Simulation summary

Mg2O8V2Zn (C2/m, #12) was studied in RPA@r2SCAN, where its energy of mixing from Mg3V2O8 and Zn3V2O8 in the R-3m structure equals -5.970 meV/atom.